Q: What does r2SCAN give for LaRh₂Sn₂ (I4/mmm)?
A: The nearest-neighbour Rh–Sn distance is 2.60 Å and the nearest-neighbour La–Sn distance is 3.46 Å.

Q: What does r2SCAN give for LaAlTeO₆ (P-31c)?
A: The band-gap shift per unit pressure is 41.6 meV/GPa, the computed V(dE_g/dV) is -6.13 eV, the computed dE_g^dir/d ln V is -6.80 eV and the bulk modulus −V(∂P/∂V) is 148 GPa.

Task: estimate the r2SCAN result for BaGeTeO₆ (P312).
Answer: electron occupation of the 5s subshell per tellurium atom 0.7, DOS-weighted average of E − E_VBM over occupied Te 5s states -9.01 eV, electron occupation of the 5p subshell per tellurium atom 1.3, DOS-weighted average of E − E_VBM over occupied Te 5p states -4.64 eV, electron occupation of the 2p subshell per oxygen atom 5.1 and DOS-weighted average of E − E_VBM over occupied O 2p states -1.86 eV

Task: estimate the r2SCAN result for CaTi₂O₂(PO₄)₂ (Fdd2).
Answer: ΔEf -2.96 eV/atom

Task: estimate the r2SCAN result for Ti₃Fe₈Pt (P3m1).
Answer: density of states at the Fermi level 0.74 per eV per atom

Task: estimate the r2SCAN + SOC result for FePS (P2₁/c).
Answer: spin splitting of the valence band 0.00 meV, linear-in-k valence-band spin-splitting parameter 0.00 eV Å, spin splitting of the conduction band 0.00 meV and CB spin-splitting coefficient α 0.00 eV Å

Task: estimate the r2SCAN result for PuCoAl (Amm2).
Answer: density of states at the Fermi level 0.68 per eV per atom

Q: What does r2SCAN give for ScMg₃Rh₄ (R-3m)?
A: The unscreened plasma frequency is 5.92 eV, the rms Fermi velocity ⟨v_F²⟩^(1/2) is 6.97 ×10⁵ m/s, the ρ·λ is 10.0 ×10⁻¹⁶ Ω m², the smallest principal plasma frequency is 5.67 eV, the maximum plasma frequency is 6.04 eV and the resistivity–mean free path product along the best axis is 9.66 ×10⁻¹⁶ Ω m².

Q: What does r2SCAN give for ThTc₂Si₂ (I4/mmm)?
A: The B0 is 158 GPa.

Task: estimate the r2SCAN result for CdRhIO₆ (P-31c).
Answer: mean Cd Bader volume 14.5 Å^3, mean Rh Bader volume 11.8 Å^3, mean I Bader volume 9.1 Å^3 and mean O Bader volume 12.7 Å^3

Task: estimate the r2SCAN result for SrCaIn₄O₈ (R3m).
Answer: r2SCAN Eg w/o SOC 1.26 eV

Task: estimate the r2SCAN result for Fe₄RuIr₅ (P4/mmm).
Answer: mean Fe Bader volume 9.4 Å^3, mean Ru Bader volume 12.9 Å^3 and mean Ir Bader volume 16.6 Å^3

Task: estimate the r2SCAN result for SrP₈N₁₄ (Cmcm).
Answer: zz component of the Sr electric-field-gradient tensor in its principal axis system -3.68 ×10²¹ V/m², electric field gradient asymmetry η at the strontium nucleus 0.03, Sr quadrupolar coupling constant CQ (absolute value) 27.1 MHz and frequency of the uppermost Sr NQR line 4.52 MHz

Q: What does r2SCAN give for HfMn3B2 (P6/mmm)?
A: The Re εr at 633 nm wavelength is 4.2 and the Im(ε) at 633 nm is 21.

Q: What does r2SCAN give for Lu5Co4Si14 (P21/c)?
A: The μ0M is 0.040 T and the electron spin polarisation at εF is 25 %.

Q: What does r2SCAN+rVV10 give for Rb₂NaCmBr₆ (Fm-3m)?
A: The total magnetic moment is 7 μB per formula unit and the μ0M is 0.23 T.

Q: What does r2SCAN give for Ti₈IrPd₃ (P4/mmm)?
A: The ρλ along the worst axis is 29.8 ×10⁻¹⁶ Ω m².

Task: estimate the r2SCAN result for CaMnAs₂ (P4/nmm).
Answer: ΔEf -0.88 eV/atom

Task: estimate the r2SCAN result for Nb₁₄RhIr (Cmmm).
Answer: color coordinate L* 84, a* 0.00, b* 6 and CIELAB chroma 6

Task: estimate the r2SCAN result for TaVPt₆ (P4/mmm).
Answer: wavelength at the reflectance minimum 740 nm and reflectivity at the dip 54 %

Task: estimate the r2SCAN+rVV10 result for Sr₃Pd₄Bi₂Sb₂ (P-3m1) (remark: metallic, and in good metals electrons carry most of the heat).
Answer: bulk/shear modulus ratio 2.56, P-wave velocity VP 3.45 km s⁻¹, transverse acoustic velocity 1.75 km s⁻¹, mean sound speed 1.96 km s⁻¹, ΘD 199 K and κph,min 0.45 W/(m K)

Q: What does r2SCAN give for Sr2Pd3Zn4Al (P-4m2)?
A: The absorption cross section per particle volume (C_abs/V) for a small sphere immersed in water, 400 to 700 nm is 28 μm²/μm³ and the absorption cross section per particle volume (C_abs/V) for a small sphere immersed in water, 700 to 1350 nm is 4.0 μm²/μm³.

Q: What does r2SCAN+rVV10 give for TlPuSiS₄ (P-1)?
A: The electron occupation of the 6s subshell per thallium atom is 1.9, the DOS-weighted average of E − E_VBM over occupied Tl 6s states is -4.54 eV, the electron occupation of the 6p subshell per thallium atom is 0.8, the electron occupation of the 6d subshell per plutonium atom is 1.9, the electron occupation of the 5f subshell per plutonium atom is 5.3 and the DOS-weighted average of E − E_VBM over occupied Pu 5f states is -0.66 eV.

Q: What does r2SCAN+U give for GaCrWO6 (P42nm)?
A: The energy separation to the next valence band of the same spin is 0.00 eV.